Simulation summary

- Cr3Ge (Pm-3n): HSE06 calculated energy band gap 0.00 eV [expt.: band gap 0 eV (A15, a metal, no gap)]